DFT results

At the ωB97M-V/SMD//B3LYP-D4 level, TS2 (SiF₃-NHSi(CH₃)₃ + HF, Si–N cleavage, SiCN cluster model, aq.) (3 further explicit waters, etchant at 1 mol/L, associative path; at this point: H transfer) shows a Si-N WBO (bond to leaving group) of 0.67, an intrinsic atomic orbital partial charge on the central silicon atom of 2.02 e and a charge of the departing N atom in the intrinsic atomic orbital basis of -1.09 e.